Computed values

Formula & Space group & Method & Remark & Enthalpy of mixing ΔH_mix from the P1 end members CoPtSe4 and NiPtSe4 [meV per atom] \\
\hline
CoNiPt2Se8 & P1 & DFT-r2SCAN & doubtful: it includes the strain energy of another functional's geometry & -8.812 \\
CoNi3Pt4Se16 & P1 & SOGGA & doubtful: it includes the strain energy of another functional's geometry & -1.460 \\